{"compound": "amorphous Si₃N₄ slab bearing 4.3 NH₂ and 4.3 NH per square nanometer of surface", "system": "etch step (*N)3Si(NH2) + HF(g) → (*N)3SiF + NH3(g) (HF replacing NH2), Si site with initial Si-N bond lengths of 1.72, 1.75, 1.77 and 1.77 Å, cleavage of the 1.72 Å bond, 1.16 nm² surface cell", "method": "HSE06-D3(BJ)//r²SCAN+rVV10", "remark": "r2SCAN+rVV10 missed its lab check on barriers; its edge-sharing tetrahedra may be unusually reactive; one patch of a glass that a learned potential made; one site of one small amorphous model; the surface is metastable, as it has a lower form", "activation barrier relative to the adsorbed reactants [eV]": 1.12, "ΔE‡ measured from the separated reactants [eV]": 0.17, "reverse activation barrier with respect to the adsorbed final state [eV]": 1.52}
{"compound": "F/α-cristobalite SiO₂(101) at a coverage of 4.9 nm⁻²", "system": "etch step (*O)3SiF + ClF3(g) → (*O)2SiF2 + *OClF2 (ClF3 breaking the Si-O back bond), in-plane cell area of 1.63 nm²", "method": "rev-vdW-DF2//r²SCAN+rVV10", "remark": "r2SCAN+rVV10 missed its lab check on barriers; a lower path may exist", "activation barrier relative to the adsorbed reactants [eV]": 0.71, "ΔE‡ measured from the separated reactants [eV]": 0.42, "overall Ea (max. rise from any state to a later state) [eV]": 0.71}
{"compound": "surface-fluorinated α-Al₂O₃(0001), 15.3 F nm⁻²", "system": "ligand transfer F* + CCl4 → Cl* + CFCl3, which hands Cl to a top Al atom (originally bonded to 3 O and 3 F), cell area 1.37 nm²", "method": "rev-vdW-DF2//r²SCAN+rVV10", "remark": "r2SCAN+rVV10 missed its lab check on barriers; a lower path may exist; a surface atom is also pulled from its site", "activation barrier relative to the adsorbed state [eV]": 2.51, "energy of the TS referenced to the separated reactants [eV]": 2.26}
{"compound": "clean TiN(100) surface", "system": "reaction HfCl4 → HfCl3* + Cl* at a full inhibitor layer of bis(dimethylamino)dimethylsilane (bound by SiMe2(NMe2)2 → SiC4H12N* + C2H6N*; 1.1 per nm²), supercell area of 1.78 nm²", "method": "optB88-vdW//r²SCAN+rVV10", "remark": "not checked against measurements; its electronic state is in doubt", "activation energy from the adsorbed state [eV]": 0.64}
{"compound": "Si(111):H (1 H per top Si)", "system": "etch step (*Si)SiH2F + HF(g) + H2O(g) → *SiH + H2O(g) + SiH2F2(g) (HF breaking the last Si-Si back bond, with H2O as the proton's relay), in-plane cell area of 1.15 nm²", "method": "HSE06-D3(BJ)//r²SCAN+rVV10 with a ωB97M-V cluster correction", "remark": "r2SCAN+rVV10 missed its lab check on barriers", "activation barrier relative to the adsorbed reactants [eV]": 1.06, "ΔE‡ measured from the separated reactants [eV]": 0.34, "reverse activation barrier with respect to the adsorbed final state [eV]": 2.05}
{"compound": "otherwise H-terminated Si(001)-(2×1)", "system": "reaction GeH3* → GeH* + H2(g) (elimination from an adsorbed fragment; the group's H leaves with one of its own H atoms) at the two atoms of one dimer (Ge-GeH3 and Ge-H), surface supercell of 2.36 nm²", "method": "ωB97M-V//r²SCAN+rVV10 with a CCSD(T) cluster correction", "remark": "not checked against measurements; a lower path may exist", "Ea [eV]": 2.00, "Eb,rev referenced to the adsorbed products [eV]": 0.59}
{"compound": "Mo(110) whose terrace holds 3.6 Br atoms per nm²", "system": "etch step *MoBr + *Br → MoBr2(g) (the Mo is an adatom, and takes Br from the terrace), cell area 1.12 nm²", "method": "rev-vdW-DF2//r²SCAN+rVV10", "remark": "not checked against measurements", "Ea [eV]": 0.22, "reverse barrier height referenced to the adsorbed products [eV]": 0.26}
{"compound": "H-capped germanium (100)-(2×1) surface, one H on each atom of the dimers", "system": "reaction Ge-H* + SiH2Cl2 → Ge-SiH2Cl* + HCl, supercell area of 1.28 nm²", "method": "optB88-vdW//r²SCAN+rVV10", "remark": "r2SCAN+rVV10 missed its lab check on barriers", "activation energy from the adsorbed state [eV]": 1.56, "transition-state energy referenced to the reactants at infinite separation [eV]": 1.19}
{"compound": "amorphous WO₃ with 4.1 OH/nm² (model of the native oxide on W)", "system": "reaction O-H* + HfCpCl3 → O-Hf(C5H5)Cl2* + HCl (HfCpCl3 = trichloro(cyclopentadienyl)hafnium), supercell area of 1.46 nm²", "method": "optB88-vdW//r²SCAN+rVV10", "remark": "r2SCAN+rVV10 missed its lab check on barriers; a lower path may exist; one patch of a glass that a learned potential made", "activation energy from the adsorbed state [eV]": 0.65, "transition-state energy referenced to the reactants at infinite separation [eV]": -0.63}
{"compound": "Cu2O(100) with 5.6 bridging OH per nm² (a model of copper's native oxide)", "system": "reaction O-[C3H9Si]* + MoCl5 → O-MoCl4* + [C3H9Si]Cl at a full inhibitor layer of (dimethylamino)trimethylsilane (bound by SiMe3(NMe2) + H* → SiC3H9* + C2H7N; 2.8 per nm²), 1.43 nm² cell", "method": "HSE06-D3(BJ)//r²SCAN+rVV10", "remark": "not checked against measurements; an unconfirmed saddle; its electronic state is in doubt; the adsorbed precursor is ionized, so this holds only at about one per cell", "activation energy from the adsorbed state [eV]": 2.73}
{"compound": "amorphous HfO₂ with 6.7 OH/nm²", "system": "reaction C6H11O* + H* → C6H12O at a full inhibitor layer of 3-hexyne (bound by hexyne + H* → C6H11*; 2.5 per nm²), supercell area of 1.19 nm²", "method": "optB88-vdW//r²SCAN+rVV10", "remark": "r2SCAN+rVV10 missed its lab check on layers' densities and losses; one patch of a glass that a learned potential made", "Ea [eV]": 0.61, "ΔEr (products adsorbed on the surface) [eV]": 0.39, "ΔE_rxn (separated products) [eV]": 1.75, "reaction energy for desorption of the gaseous product [eV]": 1.36}
{"compound": "P2O5-SiO2 glass with an atomic ratio Si:P of 8:1 (model composition Si₃₂P₄O₇₄)", "system": "reaction P-O + NH3 → P-NH2 + H-O of one molecule with one P-O bond, arithmetic mean across 3 typical bonds", "method": "PBE0-D3(BJ) on r²SCAN+rVV10 geometries", "remark": "barely checked against measurements; the glass is a bond-switching model; probably about 0.2 eV too low, to judge by coupled cluster on molecules; at some sites a higher saddle may lie on the way; at some sites the H passes by way of another atom; at some sites it includes the molecule's move from another atom, where it may react more easily", "E_act with respect to the molecule's most favorable state next to the bond [eV]": 1.96}
{"compound": "W(110) whose terrace holds 8.0 O atoms per nm²", "system": "etch step *WO + *O → WO2(g) (the W is an adatom, and takes O from the terrace), cell area 1.13 nm²", "method": "RPBE//r²SCAN+rVV10", "remark": "not checked against measurements", "Ea [eV]": 0.34, "reverse barrier height referenced to the adsorbed products [eV]": 0.17, "largest cumulative energy rise from any state to a later one on the reaction and desorption pathway [eV]": 3.85}